According to r2SCAN, Zn3NiSr (Cmcm, orthorhombic) has an absorptive part of the interband relative permittivity at 3 eV of 12 and an absorptive part of the interband relative permittivity at 5 eV of 4.3.
At the r2SCAN level, AuCuTi2 (P4mm, tetragonal) shows an absorptive part of the interband relative permittivity at 0.5 eV of 7.9, an absorptive part of the interband relative permittivity at 0.75 eV of 23, an absorptive part of the interband relative permittivity at 1 eV of 33, an absorptive part of the interband relative permittivity at 1.25 eV of 26, an absorptive part of the interband relative permittivity at 1.5 eV of 27 and an absorptive part of the interband relative permittivity at 2 eV of 33.
According to r2SCAN, PdNiScSi3 (I4/mmm, tetragonal) has an absorptive part of the interband relative permittivity at 3 eV of 16 and an absorptive part of the interband relative permittivity at 5 eV of 9.5.
At the r²SCAN+rVV10 level, La2N (P-3m1, trigonal) shows an absorptive part of the interband relative permittivity at 3 eV of 4.0 and an absorptive part of the interband relative permittivity at 5 eV of 6.0.
According to r2SCAN, Ru2Mg3 (P4132, cubic) has an absorptive part of the interband relative permittivity at 3 eV of 16 and an absorptive part of the interband relative permittivity at 5 eV of 6.9.
According to r²SCAN+rVV10, La2AsSe (I41/amd) has an absorptive part of the interband relative permittivity at 3 eV of 4.8 and an absorptive part of the interband relative permittivity at 5 eV of 7.2.
At the r2SCAN level, Rh4Sr3Si4 (I-43m, cubic) shows an absorptive part of the interband relative permittivity at 0.5 eV of 79, an absorptive part of the interband relative permittivity at 0.75 eV of 59, an absorptive part of the interband relative permittivity at 1 eV of 43, an absorptive part of the interband relative permittivity at 1.25 eV of 21, an absorptive part of the interband relative permittivity at 1.5 eV of 13 and an absorptive part of the interband relative permittivity at 2 eV of 13.
At the r2SCAN level, ZrMnRuRh (F-43m) shows an absorptive part of the interband relative permittivity at 3 eV of 20 and an absorptive part of the interband relative permittivity at 5 eV of 12.
At the r2SCAN level, Ag3Y2Ba (P4/mmm, tetragonal) shows an absorptive part of the interband relative permittivity at 0.5 eV of 79, an absorptive part of the interband relative permittivity at 0.75 eV of 39, an absorptive part of the interband relative permittivity at 1 eV of 20, an absorptive part of the interband relative permittivity at 1.25 eV of 14, an absorptive part of the interband relative permittivity at 1.5 eV of 7.0 and an absorptive part of the interband relative permittivity at 2 eV of 4.7.
At the r2SCAN level, CaLaCuGa (F-43m) shows an absorptive part of the interband relative permittivity at 3 eV of 6.2 and an absorptive part of the interband relative permittivity at 5 eV of 5.1.
At the r2SCAN level, Ni4Ti3Ge2Si2 (Immm, orthorhombic) shows an absorptive part of the interband relative permittivity at 0.5 eV of 66, an absorptive part of the interband relative permittivity at 0.75 eV of 36, an absorptive part of the interband relative permittivity at 1 eV of 29, an absorptive part of the interband relative permittivity at 1.25 eV of 29, an absorptive part of the interband relative permittivity at 1.5 eV of 24 and an absorptive part of the interband relative permittivity at 2 eV of 26.
According to r2SCAN, GaPt3La2Ge4 (P-4m2, tetragonal) has an absorptive part of the interband relative permittivity at 3 eV of 14 and an absorptive part of the interband relative permittivity at 5 eV of 8.2.
At the r2SCAN level, Ir4Mg8B (Fd-3m, cubic) shows an absorptive part of the interband relative permittivity at 3 eV of 11 and an absorptive part of the interband relative permittivity at 5 eV of 4.7.
According to r2SCAN, La4Pd5Au2 (P2/m) has an absorptive part of the interband relative permittivity at 0.5 eV of 62, an absorptive part of the interband relative permittivity at 0.75 eV of 40, an absorptive part of the interband relative permittivity at 1 eV of 28, an absorptive part of the interband relative permittivity at 1.25 eV of 22, an absorptive part of the interband relative permittivity at 1.5 eV of 15 and an absorptive part of the interband relative permittivity at 2 eV of 12.
At the r2SCAN level, Al10Mg2La (Fmmm, orthorhombic) shows an absorptive part of the interband relative permittivity at 0.5 eV of 176, an absorptive part of the interband relative permittivity at 0.75 eV of 107, an absorptive part of the interband relative permittivity at 1 eV of 95, an absorptive part of the interband relative permittivity at 1.25 eV of 67, an absorptive part of the interband relative permittivity at 1.5 eV of 48 and an absorptive part of the interband relative permittivity at 2 eV of 26.
According to r2SCAN, ZrWFe4 (F-43m) has an absorptive part of the interband relative permittivity at 3 eV of 17 and an absorptive part of the interband relative permittivity at 5 eV of 9.9.
At the r2SCAN level, MgHf2Cu6 (P6/mmm) shows an absorptive part of the interband relative permittivity at 3 eV of 11 and an absorptive part of the interband relative permittivity at 5 eV of 6.3.
According to r2SCAN, Ga2Cd2Sr (I4/mmm, tetragonal) has an absorptive part of the interband relative permittivity at 3 eV of 14 and an absorptive part of the interband relative permittivity at 5 eV of 4.3.
At the r2SCAN level, Mg3Rh2IrSn3 (P-62m) shows an absorptive part of the interband relative permittivity at 3 eV of 11 and an absorptive part of the interband relative permittivity at 5 eV of 11.
At the r2SCAN level, BiSc4N2S (P-6m2) shows an absorptive part of the interband relative permittivity at 0.5 eV of 28, an absorptive part of the interband relative permittivity at 0.75 eV of 41, an absorptive part of the interband relative permittivity at 1 eV of 40, an absorptive part of the interband relative permittivity at 1.25 eV of 22, an absorptive part of the interband relative permittivity at 1.5 eV of 15 and an absorptive part of the interband relative permittivity at 2 eV of 8.3.
At the r2SCAN level, ordered Y2Sn0.5Ge0.5N (P-6m2, hexagonal) shows an absorptive part of the interband relative permittivity at 0.5 eV of 31, an absorptive part of the interband relative permittivity at 0.75 eV of 26, an absorptive part of the interband relative permittivity at 1 eV of 25, an absorptive part of the interband relative permittivity at 1.25 eV of 28, an absorptive part of the interband relative permittivity at 1.5 eV of 22 and an absorptive part of the interband relative permittivity at 2 eV of 11.
At the r2SCAN level, In2Au7AgSb2 (C2/m, monoclinic) shows an absorptive part of the interband relative permittivity at 3 eV of 6.8 and an absorptive part of the interband relative permittivity at 5 eV of 4.2.
According to r2SCAN, Zn2Au2YLa2Si4 (Immm, orthorhombic) has an absorptive part of the interband relative permittivity at 3 eV of 15 and an absorptive part of the interband relative permittivity at 5 eV of 8.8.
According to r2SCAN, Rh5ScY4 (P4/mmm, tetragonal) has an absorptive part of the interband relative permittivity at 3 eV of 8.3 and an absorptive part of the interband relative permittivity at 5 eV of 9.7.